Simulation summary

karrooite (MgTi2O5), (001) facet, 15.0 Å thick layer; PBEsol; ionisation energy: 6.13 eV
ZrSiC2 (P3m1), (11-20) surface, 6.6 Å film; PBE0@PBE; calculated lowest direct bandgap: 1.542 eV
ordered CsAl0.5Ga0.5S2 (#5); SevenNet-l3i5 (machine-learned potential); ΔEf: -1.22 eV per atom
InGa3O6 (Cm), Pb substituting for Ga (site 2 of 3), 16.7% Pb; PBE; length of lattice vector a: 12.86 Å; unit-cell parameter b: 3.240 Å; c-axis lattice parameter: 6.337 Å; average bond length at the dopant site (4 nearest neighbors): 2.188 Å; relative change in volume per atom: 6.999 %